crystal  space group  case  method  remark  result
wurtzite BP(10-10) surface  P6_3mc  16.6 Å slab  DFT-LDA  -  conduction band minimum below the vacuum level 4.71 eV
CuGePdSi3  R3m  -  DFT (PBE)  -  formation energy from the elements 0.00 eV atom⁻¹
CdSnTe2  R-3m  neutral Cd vacancy, periodic cell with 28 atoms  optB88-vdW  doubtful  average DOS within approximately ±0.4 eV of the Fermi level 0.310 states/eV per atom
TaVO4  Cmmm  Cl substituting for O (next to 1 Ta and 2 V), 25% Cl  DFT (PBE)  -  average DOS within approximately ±0.4 eV of the Fermi level 0.345 states/eV per atom; near-EF spin polarization 75.56 %; total magnetization of the cell 2.986 Bohr magnetons; largest on-site spin moment 2.770 Bohr magnetons
Ca2HfO6Ru  I4/m  -  DFT (PBEsol)  -  formation energy from the elements -2.64 eV atom⁻¹
Ni2Cu3Ag  Amm2  -  MACE-MPA-0 (machine-learned potential)  -  average volume per atom 12.6 Å³ per atom
NbSe4W  P-6m2  substitutional Bi on the Se site (next to 3 Nb), 25% Bi doping  vdW-DF-cx  -  average DOS within approximately ±0.4 eV of the Fermi level 0.241 states/eV per atom
PbHCl  P63/mmc  (11-20) surface, 3.9 Å film  DFT (PBEsol)  -  calculated band gap 1.08 eV
SiGe5C6  P31m  -  DFT (PBEsol)  -  longitudinal sound speed in the polycrystalline material 8.174 km s⁻¹; isotropic aggregate VS 5.098 km s⁻¹; θD^el 731.0 K
B4CoIr10Mg4Ni  P4/m  -  DFT-LDA  -  average DOS within approximately ±0.4 eV of the Fermi level 0.626 states/eV per atom; near-EF spin polarization -11.83 %; largest on-site spin moment 1.596 Bohr magnetons
AsBi4BrTe4  C2/m  -  PBE+D3(BJ)  -  average volume per atom 31.9 Å³ per atom
BiHf6Sb3W6  R3  -  DFT (PBE)  -  formation energy from the elements 0.14 eV atom⁻¹
FeLiO4V  Cmcm  -  DFT (PBEsol)  -  crystallographic density Dx 4.020 g/cm^3; average nearest-neighbour interatomic distance 1.787 Å; lattice parameter a 5.672 Å; unit-cell parameter b 8.523 Å; cell length c 6.074 Å; average nearest-neighbor distance around Fe (CN = 6) 2.071 Å
zinc-blende GeSi  -  -  DFT (PBEsol)  -  average volume per atom 21.2 Å³ per atom
GeIrRuSi(110) surface  P4mm  6.2 Å slab  AM05  -  average DOS within approximately ±0.2 eV of the Fermi level 0.611 states/eV per atom
Nb2PdS6  C2/m  two-dimensional structure, 1-layer  r2SCAN+D3(BJ)  -  average DOS within approximately ±0.2 eV of the Fermi level 0.151 states/eV per atom
WMoTe4  Pmn21  -  r2SCAN+rVV10  -  average DOS within approximately ±0.4 eV of the Fermi level 0.256 states/eV per atom
GeSnTe2(110) surface  P4/mmm  12.2 Å slab  DFT (PBEsol)  -  IP 4.18 eV
I3SrTl  Cmcm  -  r2SCAN meta-GGA  -  average volume per atom 43.8 Å³ per atom
P2Y  Pnma  -  PET-OMat-S (machine-learned potential)  -  formation energy from the elements -0.96 eV atom⁻¹
Bi2HfSb4Sr  P4/mmm  -  DFT-LDA  doubtful: the cell and its end members may not have kept one structure  alloy formation enthalpy from the P4/mmm parent compounds SrHfBi6 and SrHfSb6 -20.63 meV/atom
C2TaZr  P4/mmm  neutral Zr vacancy, periodic cell with 32 atoms  DFT (PBE)  -  average DOS within approximately ±0.4 eV of the Fermi level 0.269 states/eV per atom
CuAu-ordered CuInS2  P-4m2  Zn substituting for Cu, 1 in 8  DFT (PBEsol)  -  substitution energy E_sub 0.14 eV
S6TaTe2W3  P3m1  substitutional Sb on the Te site (next to 3 W), 12.5% Sb doping  rev-vdW-DF2  doubtful  average DOS within approximately ±0.4 eV of the Fermi level 0.337 states/eV per atom